First-principles data

| formula | symmetry | system | observed | theory | remark | total (electronic + ionic) dielectric constant |
|---|---|---|---|---|---|---|
| Rb2SCl6 | Fm-3m, No. 225 | lattice fixed to that of Rb2SeCl6 | - | r2SCAN | - | 8.1 |
| BaIn2TeSe3 | C2, No. 5 | - | - | r2SCAN | - | 11.3 |
| CdB2PbO6 | R-3, No. 148 | (10-10) in-plane biaxial strain of -1.2% | - | r2SCAN | - | 11.2 |
| Ca3SrO4 | Cmmm, No. 65 | - | - | PBEsol | - | 17.9 |
| BiTaO4 | I4_1/a, No. 88 | - | BiTaO4 (phase not stated): static permittivity 43.5 (ceramic, microwave frequency) | r²SCAN+D3(BJ)-ATM | - | 35.8 |
| AlVO4 | Cmcm, No. 63 | - | - | LDA | - | 9.0 |
| CuMg2AlTe4 | I-42m, No. 121 | - | - | r2SCAN | - | 8.5 |
| Cs2ThCl4I2 | C2/m | - | - | r2SCAN | - | 7.1 |
| Ac2AsH2Br | P-3m1 | - | - | PBEsol | doubtful | 15.8 |
| CsRbS2 | Imm2 | - | - | PBEsol | - | 5.5 |
| Ba3SiO5 | I4/mcm, No. 140 | - | - | r²SCAN+D3(BJ) | - | 20.8 |
| Ga2SeTe2 | Imm2, No. 44 | (001) in-plane biaxial strain of +2% | - | PBEsol | doubtful | 13.8 |